Ba2Ag3Se2S2 (I4/mmm), (100) surface plane, 9.5 Å film
functional: rev-vdW-DF2
remark: doubtful: it includes the strain energy of another functional's geometry
surface energy: 0.6 J/m²

NiAu2 intermetallic (C2/m), (001) surface plane, 6.7 Å film
functional: EAM (force field)
surface energy: 1.1 J/m²

TiTaW4 intermetallic (Cmmm), (100) surface plane, 8.9 Å film
functional: TM
work function: 4.8 eV

In7NP3As3 (Imm2), neutral In monovacancy (site 6 of 7), 28-atom cell
functional: r2SCAN
remark: doubtful: the cell isn't fully relaxed
theoretical gap between filled and empty levels: 0.000 eV